We ran r2SCAN+rVV10 on the band of the torsion of OH bonded to Si (mixed with the bend of HfH bonded to five C, N and O; the lower in wavenumber of 2 such; one mode per cell) at the reacting site after the step O-Hf(C5H5)(NMe2)2* → O-HfH(C5H5)(NMe2)* + MeN=CH2 (earlier: HfCp(NMe2)3 binds at O-H and loses NMe2 as HNMe2) on alpha-cristobalite SiO2 (101) surface carrying 4.9 × 10¹⁴ single silanols/cm² (1.6 nm² supercell) (remark: the product may have lower forms; less sure, as it couples to atoms that were held) and found that its relative contribution of the named vibration to the band is 75 %.
When the band of the rock of CH3 bonded to C (mixed with the rock of CH2 bonded to two C; rock of CH2 bonded to C and Si; the 3rd highest in wavenumber of 3 such; one mode per cell) at the reacting site after the step Si-H* + Si(nPr)Cl3 → Si-Si(nPr)Cl2* + HCl on 2×1-reconstructed (100) face of silicon with one hydrogen atom chemisorbed on every dimer atom (1.2 nm² supercell) is calculated with r2SCAN+rVV10 (remark: the product may have lower forms), the relative contribution of the named vibration to the band is 31 %.